Relaxed structures from a DFT study of interstitial N near the interface of amorphous Al2O3 on amorphous InGaZnO4

They can include metastable forms and reference structures, such as a clean host or a free molecule. Learned potentials proposed many of the starting structures, and made any amorphous part.

A periodic cell (Al52Ga20In20NO158Zn20, charge -1), relaxed in r2SCAN:
271
Lattice="11 0 0 0 11 0 0 0 25.6374" pbc="T T T"
O 7.588 9.487 0.251
O 0.283 9.929 0.277
Ga 8.269 3.738 0.354
In 2.565 3.939 0.516
Zn 6.886 0.248 0.612
Zn 3.602 0.506 0.69
O 5.71 7.181 0.659
Ga 5.697 5.299 1.114
O 8.971 5.308 1.113
In 3.575 7.497 1.083
O 1.387 7.711 1.123
In 9.42 9.082 1.113
O 5.901 3.221 1.198
In 10.952 6.134 1.169
O 3.841 5.381 1.317
O 3.379 9.739 1.546
O 3.117 2.191 1.614
O 9.062 2.631 1.626
Zn 10.959 2.881 1.679
O 0.427 0.972 1.783
Zn 1.512 9.624 1.848
O 5.692 0.275 2.184
O 0.937 4.447 2.175
Ga 5.835 2.053 2.57
O 9.709 7.491 2.553
O 8.884 10.512 2.596
O 6.424 5.524 2.889
Zn 8.488 5.759 3
O 4.378 7.668 3.089
Ga 10.462 0.257 3.168
Ga 2.902 1.969 3.406
In 4.408 9.844 3.41
Zn 8.852 2.772 3.55
O 0.493 9.673 3.518
O 1.182 6.68 3.676
O 7.186 1.905 3.82
O 4.645 2.615 3.897
O 2.986 0.277 4.046
Zn 5.074 4.624 4.044
Ga 1.413 4.829 3.953
Ga 10.84 7.91 3.968
O 1.686 2.942 4.323
O 9.347 4.457 4.265
Zn 2.985 7.076 4.318
In 6.111 7.289 4.317
In 7.587 10.857 4.337
O 6.18 9.36 4.364
O 10.117 1.399 4.553
O 3.271 5.127 4.566
O 8 6.837 5.027
Zn 1.757 10.114 5.005
O 3.128 8.788 5.165
Ga 5.723 2.288 5.538
O 6.247 4.075 5.54
Zn 0.11 2.864 5.6
O 8.92 10.041 5.717
O 0.865 4.806 5.836
O 10.75 8 5.756
O 6.639 0.804 6.045
In 8.297 4.912 5.99
O 5.153 6.725 6.141
In 2.806 3.914 6.327
O 4.127 2.184 6.566
Zn 0.34 6.408 6.738
In 8.786 8.15 6.695
O 1.007 10.638 6.708
In 9.954 0.455 6.826
O 9.693 2.59 7.034
In 4.004 8.202 6.995
O 1.48 2.436 7.122
Zn 2.764 0.789 7.152
O 9.467 6.148 7.39
O 4.236 10.278 7.425
Zn 5.651 5.327 7.472
O 1.881 7.505 7.549
O 7.42 4.41 7.832
Ga 0.928 9.107 7.783
In 6.403 10.691 7.779
O 7.079 8.659 7.882
O 3.987 4.394 7.978
O 8.42 0.348 8.319
O 10.201 8.812 8.351
In 8.027 2.507 8.487
Ga 4.361 2.626 8.556
O 6.03 1.82 8.657
In 0.23 3.026 8.713
O 10.938 0.979 9.146
O 3.309 1.078 9.12
Zn 8.543 5.484 9.07
O 4.266 8.171 9.114
O 1.98 9.618 9.29
O 5.949 5.966 9.388
Ga 3.901 10.047 9.357
Zn 2.3 7.435 9.537
O 9.443 3.757 9.622
In 6.393 7.994 9.789
O 5.732 10.291 9.9
Zn 1.573 0.393 9.967
O 1.614 3.851 9.99
Ga 10.094 7.909 10.009
In 9.392 0.116 10.24
O 0.495 6.78 10.247
O 8.462 7.027 10.28
O 4.46 3.319 10.408
Zn 6.017 1.23 10.549
Ga 4.724 5.176 10.492
O 7.957 1.608 10.612
O 3.146 6.277 10.798
O 10.232 9.44 11.006
Ga 2.785 2.942 11.159
O 2.015 1.344 11.552
In 9.079 2.978 11.637
In 1.163 5.278 11.568
O 3.473 9.33 11.713
Ga 4.219 7.369 12.025
O 5.946 8.267 12.004
O 5.16 1.007 12.218
O 5.207 5.746 12.19
O 10.897 3.52 12.302
O 8.03 4.583 12.344
Zn 8.344 6.49 12.317
Zn 5.201 10.102 12.337
O 10.139 0.636 12.388
O 2.627 4.06 12.614
O 8.569 8.445 12.837
Ga 0.833 1.254 12.924
Ga 10.051 9.563 12.92
Ga 2.382 9.227 13.246
O 0.613 8.486 13.314
Zn 4.205 4.699 13.5
O 0.283 5.695 13.512
O 3.187 7.458 13.507
O 7.764 2.089 13.617
Ga 5.881 1.791 13.652
Ga 6.927 8.289 13.79
O 5.715 3.563 13.926
Al 7.522 3.954 13.923
O 1.631 10.863 13.852
Al 10.909 4.017 14.064
O 6.315 10.047 14.125
N 7.827 6.584 14.329
O 0.53 2.301 14.389
Al 0.611 7.124 14.459
O 9.637 10.243 14.63
O 9.242 3.752 14.816
O 6.981 5.451 14.811
In 9.291 1.272 14.874
O 3.109 9.317 15.132
O 3.979 5.701 15.304
Al 3.576 7.575 15.318
O 5.258 1.37 15.388
O 5.577 7.638 15.4
O 1.873 6.812 15.622
O 10.295 7.502 15.56
Al 1.928 10.523 15.604
Al 6.186 10.884 15.682
O 2.958 3.417 15.761
O 0.57 4.303 15.885
Al 5.608 5.838 15.922
Al 8.764 6.75 15.921
Al 2.34 5.104 16.016
Al 9.861 9.185 16.017
Al 1.283 2.55 16.075
O 7.785 0.432 16.244
O 2.17 1.065 16.331
Al 4.53 2.784 16.34
O 8.222 8.438 16.431
O 0.485 9.812 16.421
O 10.45 1.992 16.63
Al 9.69 3.689 16.667
O 5.642 4.176 16.75
Al 6.512 8.275 16.942
O 5.516 9.796 16.872
O 8.848 5.304 16.973
O 7.994 2.945 17.259
O 3.825 7.703 17.314
O 6.609 6.423 17.392
Al 7.213 4.504 17.552
Al 7.83 1.275 17.794
O 2.386 5.279 17.796
O 2.718 10.268 17.782
O 4.239 2.026 17.911
Al 4.134 9.342 17.851
O 1.474 2.693 18.058
Al 0.973 9.688 18.123
Al 2.585 1.145 18.155
Al 2.638 6.918 18.357
O 10.244 3.669 18.49
Al 10.808 1.901 18.616
O 1.325 8.034 18.598
O 10.18 9.208 18.636
O 6.435 0.616 18.657
Al 1.105 4.382 18.701
O 6.701 8.535 18.741
O 9.242 0.939 18.805
O 0.818 0.321 18.852
O 0.092 5.84 18.98
Al 7.18 6.842 19.166
O 7.478 4.833 19.3
Al 9.423 5.134 19.302
Al 10.659 7.548 19.323
O 8.918 6.911 19.36
Al 5.075 1.601 19.458
O 4.513 9.4 19.649
Al 9.438 10.418 19.681
Al 6.336 10.035 19.782
O 3.296 1.001 19.905
O 3.422 6.77 19.943
O 5.982 2.872 20.445
O 1.871 4.298 20.369
O 5.918 6.434 20.361
O 0.39 2.028 20.453
O 7.945 10.227 20.51
Al 0.921 0.304 20.73
Al 4.811 7.821 20.738
Al 6.135 4.679 20.8
O 5.524 0.423 20.877
O 2.02 9.845 20.861
Al 3.714 10.561 20.928
O 9.75 4.758 20.997
Al 2.931 5.534 21.09
O 0.067 7.559 21.058
O 10.387 10.489 21.124
Al 1.286 3.053 21.505
O 6.162 8.825 21.48
O 4.359 4.624 21.649
Al 6.581 1.709 21.813
Al 1.638 8.248 21.795
Al 0.035 5.847 21.855
O 3.576 8.273 22.013
Al 7.569 9.649 22.133
O 1.797 6.339 22.176
O 8.254 2.378 22.262
O 7.175 4.901 22.312
Al 8.854 4.231 22.436
O 0.977 0.565 22.547
O 2.685 2.509 22.525
O 0.433 4.028 22.669
O 3.834 10.964 22.749
Al 4.136 3.423 22.933
Al 10.587 10.307 22.897
O 6.962 0.136 22.995
O 9.036 9.116 22.998
O 5.612 2.469 23.116
O 9.764 5.984 23.128
Al 2.457 0.901 23.331
O 0.757 8.937 23.301
O 5.008 6.462 23.605
Al 4.129 7.932 23.637
Al 6.561 5.786 23.733
Al 5.325 10.84 23.708
Al 9.255 7.51 23.787
Al 8.704 1.752 23.879
O 9.988 0.555 24.217
O 9.306 3.561 24.223
O 7.561 7.194 24.208
O 5.349 9.147 24.265
Al 0.093 3.943 24.36
O 4.06 3.511 24.701
O 2.812 8.053 24.762
O 2.154 0.547 24.989
Al 5.711 2.679 25.018
Al 1.037 8.422 25.028
O 6.681 4.616 25.103
O 5.178 0.848 25.164
O 7.493 1.964 25.174
O 0.998 5.158 25.224
O 10.253 7.697 25.245
Al 6.549 8.246 25.225
O 0.574 2.583 25.373
Al 0.456 0.753 25.549

A periodic cell (Al52Ga20In20NO158Zn20, charge -1), relaxed in r2SCAN:
271
Lattice="11 0 0 0 11 0 0 0 25.6374" pbc="T T T"
O 7.576 9.474 0.233
O 0.294 9.915 0.239
Ga 8.306 3.746 0.307
In 2.568 3.949 0.478
Zn 6.938 0.247 0.665
Zn 3.553 0.544 0.683
O 5.721 7.182 0.685
Ga 5.694 5.292 1.084
O 8.964 5.324 1.103
In 3.583 7.504 1.086
O 1.392 7.713 1.145
In 9.419 9.088 1.053
O 5.829 3.221 1.176
In 10.944 6.141 1.179
O 3.838 5.38 1.307
O 3.074 2.211 1.633
O 9.09 2.659 1.603
Zn 10.994 2.891 1.634
O 3.359 9.802 1.581
O 0.416 0.969 1.733
Zn 1.482 9.643 1.838
O 0.924 4.472 2.189
O 5.827 0.278 2.341
O 9.646 7.54 2.545
O 8.811 10.594 2.458
Ga 5.816 2.109 2.573
O 6.395 5.537 2.874
Zn 8.45 5.808 2.967
Ga 10.383 0.297 3.081
O 4.3 7.685 3.092
Ga 2.845 2.028 3.427
Zn 8.865 2.874 3.505
O 0.414 9.724 3.493
In 4.293 9.871 3.472
O 1.064 6.722 3.714
O 7.183 2.069 3.809
O 4.601 2.669 3.884
Zn 4.995 4.677 3.99
Ga 1.345 4.877 3.971
Ga 10.742 7.982 3.976
O 2.91 0.349 4.106
In 7.391 10.905 4.117
O 9.358 4.544 4.263
Zn 2.883 7.12 4.289
In 6.036 7.303 4.294
O 1.644 3.008 4.368
O 6.048 9.364 4.433
O 10.123 1.463 4.472
O 3.212 5.187 4.561
O 7.931 6.878 5.005
Zn 1.627 10.2 5.022
O 2.984 8.846 5.122
Ga 5.69 2.398 5.509
O 6.18 4.195 5.53
O 8.78 10.056 5.467
Zn 0.102 2.97 5.648
O 10.658 8.123 5.775
O 6.532 0.844 5.898
O 0.846 4.912 5.89
In 8.276 4.968 5.974
O 5.061 6.827 6.131
In 2.775 4.03 6.371
In 9.78 0.548 6.472
O 4.109 2.301 6.576
In 8.669 8.234 6.597
Zn 0.288 6.533 6.744
O 0.838 10.749 6.707
In 3.887 8.309 6.938
O 9.669 2.641 6.971
Zn 2.698 0.929 7.141
O 1.456 2.515 7.158
O 4.116 10.413 7.33
Zn 5.64 5.416 7.406
O 9.406 6.291 7.384
O 1.759 7.691 7.581
In 6.339 10.811 7.654
O 7.402 4.455 7.806
O 7.018 8.795 7.782
Ga 0.81 9.291 7.867
O 3.996 4.505 7.983
O 8.418 0.405 8.096
In 8.071 2.558 8.48
Ga 4.413 2.725 8.522
O 6.066 1.864 8.587
O 10.105 9.044 8.57
In 0.247 3.034 8.81
Zn 8.538 5.513 9.037
O 4.193 8.339 9.046
O 3.318 1.187 9.164
Ga 3.87 10.234 9.247
O 5.915 6.115 9.307
O 1.939 9.763 9.332
O 10.947 1.068 9.445
O 9.44 3.8 9.591
Zn 2.28 7.635 9.559
In 6.302 8.152 9.665
O 5.71 10.388 9.797
O 1.799 3.839 9.906
In 9.332 10.928 9.947
Ga 10.001 7.907 10.093
Zn 1.601 0.479 10.155
O 8.329 7.088 10.196
O 4.61 3.4 10.34
O 0.504 6.921 10.274
Ga 4.739 5.263 10.422
Zn 6.108 1.288 10.527
O 8.059 1.511 10.515
O 3.217 6.418 10.745
Ga 2.952 2.911 11.121
O 9.766 9.381 11.253
In 1.351 5.329 11.432
O 2.125 1.392 11.713
In 9.121 2.877 11.71
O 3.42 9.388 11.787
Zn 7.521 6.322 11.948
O 10.959 3.761 12.024
Ga 4.233 7.515 11.999
O 5.934 8.455 11.961
O 5.392 5.937 12.078
O 5.151 1.179 12.166
O 7.843 4.48 12.17
O 2.905 4.162 12.433
Zn 5.098 10.281 12.358
O 10.127 1.163 12.754
Ga 0.932 1.331 13.102
Ga 9.819 8.964 13.062
O 8.334 7.741 13.181
O 0.598 8.34 13.297
Ga 2.328 9.215 13.3
O 7.738 2.157 13.502
Zn 4.293 4.873 13.49
O 0.91 5.64 13.509
O 3.246 7.422 13.515
Ga 5.891 1.987 13.613
Al 0.104 4.125 13.745
Al 7.611 4.117 13.927
Ga 6.744 8.402 13.853
O 1.526 10.814 13.938
O 5.781 3.76 13.979
O 6.295 10.178 14.056
O 0.849 2.659 14.37
N 9.503 4.635 14.466
Al 0.779 7.025 14.504
O 9.492 9.984 14.533
In 9.236 1.145 14.753
O 7.265 5.624 14.943
O 3.112 9.287 15.097
O 8.93 3.438 15.237
O 5.686 7.654 15.25
O 5.287 1.427 15.324
O 4.099 5.721 15.344
Al 3.65 7.555 15.34
O 10.274 7.256 15.376
Al 8.88 6.141 15.606
O 1.97 6.809 15.748
Al 1.929 10.458 15.689
Al 6.181 10.931 15.66
O 3.031 3.428 15.828
Al 5.775 5.75 15.902
Al 9.819 8.917 15.94
Al 1.328 2.572 16.146
Al 2.446 5.088 16.136
O 7.805 0.395 16.21
O 8.214 8.171 16.22
O 2.189 1.043 16.308
Al 4.58 2.765 16.368
O 0.435 9.647 16.372
O 0.673 4.287 16.458
O 10.533 1.869 16.589
O 5.729 4.099 16.753
O 5.578 9.747 16.804
Al 9.731 3.507 16.877
Al 6.612 8.202 16.935
O 8.867 5.15 17.159
O 3.93 7.703 17.291
O 6.525 6.399 17.449
O 8.009 2.801 17.518
Al 7.237 4.363 17.646
O 2.727 10.181 17.666
Al 7.889 1.12 17.836
Al 4.209 9.339 17.834
O 4.307 1.92 17.892
O 2.592 5.253 17.899
Al 2.63 1.066 18.145
O 1.546 2.56 18.148
Al 0.949 9.575 18.088
Al 2.748 6.915 18.364
Al 1.107 4.343 18.494
O 10.277 3.497 18.628
O 1.378 7.962 18.599
O 10.191 9.078 18.624
O 6.469 0.491 18.674
Al 10.889 1.77 18.691
O 6.821 8.531 18.721
O 9.324 0.77 18.797
O 0.875 0.182 18.87
O 0.074 5.767 18.86
Al 7.201 6.796 19.163
Al 9.437 5.066 19.271
Al 10.681 7.438 19.303
O 7.448 4.786 19.365
O 8.93 6.84 19.427
Al 5.12 1.515 19.456
O 4.569 9.348 19.634
Al 9.475 10.272 19.699
Al 6.395 9.965 19.808
O 3.365 0.888 19.875
O 3.456 6.778 19.98
O 1.826 4.291 20.318
O 5.947 6.42 20.39
O 0.436 1.883 20.504
O 5.979 2.812 20.452
O 7.989 10.195 20.564
Al 0.964 0.177 20.754
Al 6.149 4.644 20.786
Al 4.839 7.779 20.765
O 5.571 0.364 20.907
O 2.087 9.763 20.884
O 9.772 4.714 20.991
Al 2.933 5.476 21.041
O 0.13 7.453 21.029
Al 3.772 10.488 20.952
O 10.444 10.338 21.128
Al 1.302 3.028 21.441
O 6.192 8.796 21.495
O 4.369 4.58 21.628
Al 6.586 1.67 21.81
Al 0.083 5.767 21.842
Al 1.681 8.162 21.789
O 3.622 8.253 22.04
O 1.855 6.278 22.193
Al 7.589 9.618 22.173
O 8.254 2.336 22.254
O 7.182 4.852 22.316
Al 8.857 4.177 22.403
O 2.693 2.448 22.472
O 0.996 0.433 22.582
O 0.475 3.981 22.651
O 3.872 10.938 22.775
Al 4.136 3.37 22.9
Al 10.611 10.22 22.905
O 9.055 9.068 23.03
O 7.003 0.111 23.052
O 5.61 2.408 23.129
O 9.82 5.926 23.143
Al 2.471 0.862 23.311
O 0.764 8.829 23.298
Al 6.581 5.753 23.722
O 5.029 6.434 23.652
Al 4.151 7.904 23.655
Al 9.29 7.45 23.784
Al 5.351 10.827 23.752
Al 8.677 1.691 23.868
O 9.984 0.522 24.212
O 9.308 3.528 24.204
O 7.588 7.152 24.212
Al 0.09 3.952 24.329
O 5.365 9.122 24.274
O 4.05 3.477 24.673
O 2.836 8.046 24.787
O 2.157 0.558 24.978
Al 5.706 2.651 25.018
Al 1.052 8.384 25.027
O 6.696 4.598 25.106
O 5.195 0.815 25.235
O 7.496 1.954 25.191
O 0.988 5.158 25.228
Al 6.564 8.211 25.215
O 0.582 2.589 25.343
O 10.265 7.663 25.258
Al 0.445 0.752 25.497

A periodic cell (Al52Ga20In20NO158Zn20, charge +1), relaxed in r2SCAN:
271
Lattice="11 0 0 0 11 0 0 0 25.6374" pbc="T T T"
O 7.568 9.489 0.223
O 0.277 9.926 0.249
Ga 8.297 3.766 0.32
In 2.57 3.948 0.508
Zn 6.953 0.266 0.679
Zn 3.555 0.539 0.682
O 5.698 7.196 0.669
In 9.405 9.093 1.049
Ga 5.687 5.307 1.078
O 8.966 5.339 1.109
In 3.57 7.514 1.083
O 1.387 7.727 1.147
O 5.848 3.236 1.177
In 10.948 6.149 1.177
O 3.834 5.387 1.329
O 9.086 2.667 1.605
Zn 10.987 2.903 1.646
O 3.336 9.827 1.618
O 0.418 0.981 1.747
O 3.096 2.197 1.658
Zn 1.459 9.646 1.849
O 0.934 4.478 2.188
O 5.826 0.289 2.356
O 8.787 10.619 2.439
O 9.64 7.557 2.541
Ga 5.78 2.122 2.569
O 6.382 5.554 2.869
Zn 8.444 5.826 2.964
Ga 10.362 0.305 3.073
O 4.272 7.697 3.097
Ga 2.837 2.013 3.45
Zn 8.845 2.882 3.5
O 0.394 9.736 3.509
In 4.249 9.875 3.514
O 1.026 6.706 3.735
O 7.146 2.107 3.825
O 4.587 2.684 3.9
Zn 4.97 4.693 3.965
Ga 1.322 4.864 3.99
Ga 10.723 7.991 3.982
In 7.356 10.913 4.094
O 2.907 0.369 4.228
O 9.373 4.546 4.255
Zn 2.85 7.112 4.269
In 6.017 7.314 4.277
O 1.62 3.001 4.357
O 10.095 1.466 4.474
O 6.011 9.379 4.467
O 3.195 5.183 4.589
O 7.922 6.876 4.967
O 2.93 8.82 5.144
Zn 1.577 10.18 5.063
O 8.752 10.027 5.416
Ga 5.746 2.425 5.481
O 6.172 4.243 5.53
Zn 0.143 2.924 5.657
O 10.646 8.124 5.791
O 6.599 0.885 5.928
O 0.855 4.888 5.936
In 8.286 4.978 5.95
O 5.058 6.813 6.119
In 9.749 0.512 6.423
In 2.808 4.058 6.41
In 8.639 8.213 6.543
O 4.18 2.357 6.599
Zn 0.27 6.521 6.745
O 0.776 10.718 6.754
In 3.85 8.255 6.937
O 9.764 2.589 7.03
Zn 2.794 0.907 7.054
O 1.543 2.489 7.165
Zn 5.681 5.364 7.324
O 4.156 10.364 7.3
O 9.376 6.298 7.371
O 1.711 7.659 7.633
In 6.352 10.793 7.638
O 7.456 4.393 7.784
O 7.048 8.794 7.771
Ga 0.769 9.263 7.919
O 8.45 0.376 8.092
O 4.025 4.515 8.093
In 8.108 2.518 8.477
Ga 4.427 2.663 8.55
O 6.095 1.836 8.633
O 10.114 9.012 8.748
In 0.263 3.015 8.752
Zn 8.552 5.523 9.016
O 4.193 8.277 9.036
O 3.339 1.125 9.087
O 5.975 6.083 9.225
Ga 3.868 10.17 9.211
O 1.941 9.751 9.343
O 9.468 3.801 9.617
Zn 2.201 7.593 9.599
In 6.331 8.111 9.614
O 10.934 1.167 9.68
O 5.703 10.325 9.811
In 9.391 10.834 9.915
O 1.657 3.887 10.017
Zn 1.669 0.527 10.089
Ga 4.616 5.245 10.141
O 8.317 7.037 10.303
Ga 9.983 7.903 10.345
O 4.541 3.377 10.364
O 0.464 6.878 10.427
Zn 6.151 1.239 10.523
O 8.097 1.425 10.524
O 3.167 6.351 10.702
Ga 2.9 3.031 11.17
O 9.813 9.424 11.424
In 9.249 2.761 11.582
In 1.142 5.271 11.615
O 2.26 1.401 11.681
O 3.42 9.283 11.703
Zn 7.359 6.021 11.829
O 5.369 5.801 11.899
Ga 4.253 7.406 11.877
O 5.957 8.385 11.937
O 5.163 1.075 12.124
Zn 5.106 10.197 12.147
O 0.005 3.444 12.332
O 8.069 4.316 12.281
O 2.759 4.218 12.56
O 10.221 0.835 12.737
Ga 0.965 1.492 12.938
Ga 10.582 9.92 13.098
Ga 2.439 9.087 13.274
Zn 4.358 4.81 13.398
O 0.684 8.353 13.361
O 7.913 7.135 13.501
O 3.435 7.395 13.488
Ga 5.831 1.782 13.63
O 0.333 5.631 13.579
O 7.703 1.948 13.661
Ga 6.553 8.377 13.802
O 1.407 10.741 13.771
O 5.748 3.575 13.858
Al 7.615 3.783 13.897
Al 10.974 3.982 14.127
O 6.235 10.145 14.072
O 0.911 2.475 14.413
N 8.223 6.25 14.559
Al 0.571 7.037 14.565
O 9.531 10.028 14.597
O 7.116 5.335 14.727
O 9.319 3.549 14.808
In 9.271 1.151 14.853
O 3.11 9.283 15.069
O 4.104 5.682 15.311
Al 3.633 7.518 15.319
O 5.72 7.603 15.327
O 5.265 1.379 15.383
O 1.961 6.761 15.579
Al 1.929 10.497 15.567
Al 6.185 10.9 15.685
O 3.04 3.417 15.825
O 10.356 7.428 15.769
Al 5.752 5.744 15.884
O 0.586 4.287 16.006
Al 2.423 5.072 16.031
Al 1.399 2.53 16.124
Al 9.877 9.135 16.086
O 7.809 0.331 16.248
Al 8.819 6.71 16.247
O 2.277 1.016 16.287
Al 4.579 2.756 16.379
O 0.501 9.814 16.387
O 8.254 8.427 16.479
O 10.543 1.873 16.566
Al 9.783 3.558 16.672
O 5.736 4.12 16.749
O 5.535 9.746 16.825
Al 6.565 8.265 16.96
O 8.909 5.137 17.065
O 8.059 2.807 17.269
O 6.748 6.404 17.305
O 3.909 7.665 17.275
Al 7.283 4.339 17.593
O 2.765 10.201 17.742
Al 7.877 1.153 17.812
O 2.471 5.244 17.804
O 4.303 1.97 17.927
Al 4.193 9.302 17.87
O 1.546 2.618 18.053
Al 1.025 9.638 18.091
Al 2.652 1.07 18.152
Al 2.717 6.881 18.349
O 10.308 3.551 18.498
O 1.38 7.978 18.54
Al 10.872 1.809 18.626
O 10.224 9.146 18.573
O 6.466 0.525 18.665
Al 1.159 4.325 18.663
O 6.707 8.472 18.746
O 0.887 0.255 18.84
O 9.308 0.833 18.787
O 0.128 5.77 18.905
Al 9.472 5.059 19.233
Al 7.209 6.773 19.156
O 8.959 6.853 19.221
O 7.485 4.778 19.303
Al 10.717 7.477 19.259
Al 5.116 1.532 19.479
O 4.546 9.349 19.657
Al 9.479 10.32 19.675
Al 6.369 9.97 19.818
O 3.348 0.925 19.9
O 3.462 6.738 19.944
O 0.436 1.958 20.446
O 1.889 4.26 20.351
O 5.948 6.387 20.35
O 6.004 2.819 20.455
O 7.989 10.156 20.517
Al 0.964 0.24 20.728
Al 6.146 4.63 20.807
Al 4.845 7.772 20.755
O 5.568 0.367 20.896
O 2.058 9.79 20.855
O 9.756 4.751 20.956
O 0.096 7.507 20.998
Al 3.751 10.5 20.955
Al 2.949 5.493 21.08
O 10.437 10.408 21.104
Al 1.296 3.02 21.489
O 6.197 8.78 21.483
O 4.379 4.587 21.648
Al 6.601 1.671 21.831
Al 0.048 5.817 21.825
Al 1.655 8.204 21.781
O 3.602 8.248 22.013
O 1.814 6.305 22.16
Al 7.589 9.623 22.155
O 8.268 2.358 22.263
O 7.189 4.872 22.309
Al 8.875 4.212 22.41
O 0.997 0.508 22.543
O 2.689 2.481 22.514
O 0.426 4.001 22.641
O 3.862 10.948 22.768
Al 4.142 3.387 22.933
Al 10.607 10.268 22.887
O 6.986 0.114 23.018
O 9.062 9.095 23.008
O 5.611 2.416 23.134
O 9.781 5.962 23.103
Al 2.47 0.876 23.319
O 0.767 8.883 23.285
O 5.021 6.449 23.613
Al 4.138 7.919 23.642
Al 6.577 5.773 23.719
Al 9.272 7.481 23.78
Al 5.346 10.839 23.75
Al 8.709 1.74 23.884
O 10.002 0.549 24.204
O 9.317 3.559 24.219
O 7.574 7.18 24.205
Al 0.105 3.954 24.341
O 5.35 9.134 24.26
O 4.059 3.487 24.699
O 2.824 8.057 24.777
O 2.151 0.543 24.977
Al 5.714 2.655 25.027
Al 1.042 8.408 25.022
O 6.695 4.62 25.104
O 5.199 0.822 25.238
O 7.503 1.967 25.187
O 0.998 5.168 25.225
O 10.268 7.675 25.24
Al 6.548 8.233 25.212
O 0.598 2.594 25.352
Al 0.447 0.759 25.514
